Computed values

A15 Fe (Pm$\bar{3}$n) by GGA-PBEsol -> magnetic moment per atom 2.04 μB/atom; vs experiment: Fe (bcc ferrite (α)): saturation moment per atom 2.22 μB
cubic Ti$_3$Cu intermetallic (Fm$\bar{3}$m) by HSE12s (remark: doubtful: the cells may be in different spin or electronic states, so their differences needn't come from the stated change) -> magnetic moment per atom 1.27 μB/atom
Fe6AlGaGe4 (Immm) by r²SCAN -> magnetic moment per atom 1.00 μB/atom
monoclinic lanthanum chromium molybdenum oxide La$_2$CrMoO$_8$ (C2), under uniaxial strain of +3% in the [001] direction by AM05 -> magnetic moment per atom 0.17 μB/atom
rhombohedral tin vanadium sulfide SnVS$_4$ (R3m), at the lattice parameters of SnMoS$_4$ by rVV10 -> magnetic moment per atom 0.16 μB/atom
Ba2CeRuO6 (Fm-3m) by DFT-LDA -> magnetic moment per atom 0.18 μB/atom
L12 VNi$_3$ (Pm$\bar{3}$m) by GGA-PBEsol -> magnetic moment per atom 0.26 μB/atom
cubic CrCo$_2$Al intermetallic (Fm$\bar{3}$m) by HSE -> magnetic moment per atom 0.75 μB/atom; vs experiment: saturation moment per atom 0.388 μB (ground state)